First-principles data

HSE06 hybrid DFT run on monoclinic zirconium dioxide (space group P21/c), Nb at the Zr position adjacent to an O vacancy defect, charge state -2, total spin 1/2, O site with CN = 4 (avg. O–Zr 2.21 Å), point group ≈ C1 finished: summed spin population Σρ(Nb) = 0.89 electrons, summed spin population Σρ(O) = 0.18 electrons, summed spin population Σρ(Zr) = -0.07 electrons
ωB97M-V//r2SCAN+rVV10 run on fivefold site of ScF3(100), reaction Sc(SCH3)* + 2 F* → Sc vacancy + ScF2(SCH3)(g) at a top Sc atom (originally bonded to 5 F), 1.62 nm^2 surface supercell (remark: not checked against measurements; includes a rearrangement of the surface; the vacancy's form may be peculiar to r2SCAN+rVV10) finished: etch product desorption energy = 5.87 eV
CCSD(T)//ωB97X-D3(BJ) run on the gas-phase dissociative electron attachment e⁻ + Ru(dmae) → Ru + dmae⁻, dmae: 2-dimethylaminoethoxo (remark: not checked against measurements; a ground state's spin is unsure; spin-contaminated; an atom's spin-orbit lowering may be too small) finished: thermochemical threshold E_th(0 K) = 1.59 eV
r2SCAN meta-GGA run on AlTiN2 (space group I41/amd), Bi at the Ti position, chemically ordered alloy (remark: not checked against measurements) finished: solution energy of Bi relative to bulk Bi and bulk Ti = 10.27 eV
HSE06 hybrid DFT run on 4H-SiC (space group P63mc), Mg on Si's site next to Mg on Si's site, 4H polytype, charge 0, spin 2, on the hexagonal site of Si and the quasi-cubic site of Si, about C1 symmetry, nucleus: Si with 4 C at 1.82 to 1.89 Å, 1.82 Å from the atom with the most spin (remark: a state with opposed spins is lower; the ground state is unsure; the isotropic part lacks core polarization) finished: weakest principal silicon-29 hyperfine coupling = 8.27 MHz, ²⁹Si principal hyperfine coupling constant (intermediate in magnitude) = 9.71 MHz, largest-magnitude principal value of the ²⁹Si hyperfine tensor = 9.95 MHz
r2SCAN+rVV10//rev-vdW-DF2 run on Co(acac)* → Co* + acac* on a CoSi2(110) slab with an Co/Si-terminated surface, acac: acetylacetonate (remark: this method puts whole depositions too far uphill) finished: reaction energy relative to isolated adsorbed species, without coadsorbate interactions = -0.77 eV
LAK ΔSCF on r2SCAN geometries run on amorphous oxide with a metal composition of In:Ga:Zn = 2:1:3, Zn atom (with a share of the trapped electrons; neighbours O at 1.92, 1.97 and 1.97 Å; nearest metal In at 2.80 Å; 4.25 Å from the defect) at interstitial H (charge -1; as a hydroxyl; nearest metals Zn at 2.5 Å, In at 2.7 Å, Zn at 2.7 Å, Zn at 2.8 Å and In at 3.1 Å) (remark: not checked against measurements; a learned potential made the glass; metals trap two of the electrons, and in HSE06 such forms are almost never as stable as charge +1; includes a lasting rearrangement of the glass; without the cell's charged background, about 0.2 eV higher per unit of positive charge) finished: core-electron binding energy shift ΔCEBE of Zn 2p from the Zn mean in the defect-free film = 0.25 eV
ωB97X-D3(BJ) run on post-reaction complex of the gas-phase protolysis PtF6 + HCl → PtClF5 + HF, spin triplet finished: entropy relative to the separated reactants at 298 K and 1 bar = -106.6 J/(mol K), r(F–H) for the extra bond linking the two reactants = 1.49 Å, bond order (Mayer) of the additional F···H bonding interaction between the reactants = 0.14, r(F–Cl) for the extra bond linking the two reactants = 2.31 Å, bond order (Mayer) of the additional F···Cl bonding interaction between the reactants = 0.26, Hirshfeld partial charge summed over the first reactant's atoms = -0.35 e
r2SCAN on r2SCAN+rVV10 geometries run on fluorinated monoclinic HfO2(-111) with a surface F density of 18.3 × 10¹⁴ cm⁻², surface Hf atom (bonded to 3 O and 4 F, and to S of the adsorbate; 2.1 Å below the adsorbate-free surface's top heavy atom) beside intact adsorbed BuSH, adsorbed at a surface density of 0.76 × 10¹⁴ per cm² (remark: the surface is metastable, as it has a lower form; a bond of the surface opens) finished: ground-state q_Bader(Hf) = 2.68 e
r2SCAN meta-GGA run on gallium zinc oxide (amorphous, 2 Ga per 1 Zn), Zn atom (bonded to 4 O; 2.93 Å from the defect) at interstitial H (charge +1; as a hydroxyl; nearest metals Ga at 2.5 Å, Ga at 2.6 Å, Ga at 2.7 Å, Zn at 2.9 Å and Ga at 2.9 Å) (remark: not checked against measurements; a learned potential made the glass; includes a lasting rearrangement of the glass; without the cell's charged background, about 0.2 eV higher per unit of positive charge; with the core hole its sign may differ) finished: Zn 1s binding energy shift in the initial-state approximation, relative to the Zn mean in the pristine film = 0.19 eV, change in the atom's initial-state Zn 1s binding energy on introducing the defect = 0.16 eV
HSE06 hybrid DFT run on hexagonal La2O3 (space group P-3m1), Sr on La's site next to interstitial H, charge -1, spin 1/2, about Cs symmetry, nucleus: La with 7 O at 2.32 to 2.77 Å, 4.78 Å from the atom with the most spin, mean of 2 alike (remark: this charge is never the stable one) finished: N↑ − N↓ in the atom's Voronoi cell = 0.004 electrons, p-projected spin magnetization within the atom's PAW sphere = 0.001 electrons, atomic d spin population ρ_d (PAW sphere) = 0.001 electrons, f-projected spin magnetization within the atom's PAW sphere = 0.001 electrons
HSE06-D3(BJ)//r2SCAN+rVV10 run on AlF3/α-AlF3(01-12) with one AlF3 unit added, ligand transfer F* + AlCl(CH3)2 → CH3* + AlFCl(CH3), which hands CH3 to the added Al atom (originally bonded to 5 F), 1.92 nm^2 surface supercell (remark: not checked against measurements) finished: energy of the most stable bound state found, relative to the separated reactants = -2.94 eV, ΔE (most strongly bound state found → separated products) = 2.77 eV
TASK run on a regular Ge-Ge bond near the interface of nitrided GeO2 on Ge(001), 0.1 Å into the amorphous GeO2 from interface 2, at a site bonded to 3 Ge + 1 O (remark: one site in one model; shallow levels aren't counted) finished: most stable charge state over the full Ge bandgap = 0.00 e
rev-vdW-DF2 with HSE06 band edges run on ordered Mg0.75Cd0.25Te (space group P-43m), Au at the Mg position, ordered alloy, chemical potentials referenced to the elemental phases (remark: not checked against measurements) finished: energy of defect formation with the Fermi level at the gap centre = 2.49 eV, energetically most favorable charge state, Fermi level halfway between VBM and CBM = -1 e
r2SCAN meta-GGA run on indium zinc oxide (amorphous, 1 In per 1 Zn), O atom (bonded to 2 In and 1 Zn; 3.29 Å from the defect) at interstitial H (charge -1; as H on metal; nearest metals In at 1.8 Å, In at 2.7 Å, Zn at 2.9 Å, In at 2.9 Å and Zn at 3.5 Å) (remark: such values missed their lab check; a learned potential made the glass; the structure isn't a minimum in HSE06; usually not the lowest form at this charge) finished: C_Q(¹⁷O) = 5.39 MHz, asymmetry parameter η of the electric field gradient tensor = 0.16
transition-state theory with Eckart tunneling on PW6B95-D3(BJ)//ωB97X-D3(BJ) run on ligand-exchange pathway from SnH(CH3)3 + SiH4 to SnH2(CH3)2 + SiH3CH3 in the gas phase (remark: not checked against measurements) finished: log10 k at 100 °C (high-pressure limit, k in cm³ molecule⁻¹ s⁻¹) = -48.2, log10 k at 200 °C (high-pressure limit, k in cm³ molecule⁻¹ s⁻¹) = -40.8, log10 k at 300 °C (high-pressure limit, k in cm³ molecule⁻¹ s⁻¹) = -35.9, log10 k at 400 °C (high-pressure limit, k in cm³ molecule⁻¹ s⁻¹) = -32.5
RPBE//rev-vdW-DF2 run on CH3CH2I* → CH2CH2I* + H* on Mo(110) already carrying 10.7 × 10¹⁴ O adatoms/cm², cell cross-section 1.12 nm^2 (remark: the layer has a lower arrangement that the search missed; the barrier may be too high, as the path starts above the reactants' lowest state; the layer rearranges into a higher form than its reference, and a lower one may exist; further bonds break past the saddle) finished: barrier height from the adsorbed reactant to the transition state = 1.58 eV
r2SCAN+rVV10//rev-vdW-DF2 run on elementary step SiI2OC(CH3)(CHC(CH3)(O))* → SiI2* + acac* on Ni/Si-terminated NiSi(010), axis setting b < a < c, acac: acetylacetonate (remark: the same calculation in rev-vdW-DF2 missed its lab check; the saddle has no imaginary mode on a rigid slab; the barrier may be too low, as DFT didn't follow the whole path) finished: barrier height from the adsorbed reactant to the transition state = 0.91 eV
ωB97M-V/SMD//B3LYP-D4 run on second activated complex formed as F⁻ breaks the Hf–O bond of Hf(OH)F2-OHf(OH)3 (a cluster mimicking HfO2) in aqueous solution, 3 further explicit waters, etchant at 1 mol/L, a path on which the metal first binds the new group; at this point: Hf-O breaks finished: Hf–O(leaving group) Wiberg bond index = 0.05, intrinsic atomic orbital (IAO) charge on the Hf center = 1.88 e, partial charge on the leaving oxygen from intrinsic atomic orbital analysis = -0.90 e
HISS run on monoclinic gallium(III) oxide, Na at the Ga position, 6-coordinate Ga site, mean Ga–O bond length 2.00 Å, spin-only moments 1 μB (charge -1) and 0 μB (charge -2) (remark: the host also self-traps holes; such barriers missed their lab check, and real ones can be far lower) finished: Marcus barrier for hole capture in charge state -2 = 0.08 eV
LAK with a full core hole on r2SCAN geometries run on gallium zinc oxide (amorphous, 1 Ga per 5 Zn), O atom (neighbours Ga at 1.80 Å (which has 3 O), Ga at 1.86 Å (4 O), Zn at 1.99 Å (4 O); 2.76 Å from the defect) at an O vacancy (charge +2; the missing O was bonded to 2 Ga and 1 Zn; nearest metals Ga at 2.1 Å, Zn at 2.6 Å, Zn at 3.0 Å, Ga at 3.3 Å and Zn at 3.4 Å), broadened by 1 eV, energy scale aligned to the experimental peak of ZnO (remark: such values missed their lab check; a learned potential made the glass) finished: O K-edge absorption onset at a cross section of 0.25 Mb = 531.87 eV, E_centroid (O K-edge XAS, 528–548 eV) = 538.81 eV, X-ray absorption peak energy E_p (O K edge, 1st of 3 peaks) = 533.0 eV, energy position of oxygen K-edge XANES peak 2 of 3 = 538.5 eV, energy of the 3rd of 3 peaks in the O K-edge XAS spectrum = 542.0 eV
r2SCAN meta-GGA run on corundum (aluminum oxide), N at the O position adjacent to an Al vacancy defect, charge -3, C1 symmetry, atom: the defect's N, with 3 Al as neighbours finished: largest eigenvalue of the on-site force-constant matrix (all other atoms held fixed) = 35.4 eV/Å², second-largest eigenvalue of the single-atom Hessian (all other atoms frozen) = 22.6 eV/Å², lowest eigenvalue of the single-atom Hessian (all other atoms frozen) = 9.68 eV/Å²
r2SCAN+rVV10 run on Au_2 on clean RuO2(110), lowest-energy isomer identified, without surface reaction (remark: this method missed its lab check; the slab's magnetism may be an artefact) finished: energy gain per atom on clustering of isolated adatoms (positive if clustering is favorable) = 0.86 eV, E_detach (one atom to an isolated adatom) = 1.72 eV, energy per metal atom referenced to the bulk phase of the metal = 1.08 eV, cohesive energy per atom of the adsorbed cluster, including its bonding to the surface, vs. free atoms (positive = bound) = 2.74 eV
r2SCAN+rVV10 on rev-vdW-DF2 geometries run on uncoated AlN(10-10) substrate, ordered monolayer of the sulfonic acid C4H10O3S (R-SO3H → RSO3* + H*, R = butyl, H* on a surface anion), molecules packed at 2.59 per nm², 2 to a cell (remark: not checked against measurements) finished: energy of reaction per attached molecule starting from the unfunctionalised substrate and the gas (negative if downhill) = -5.53 eV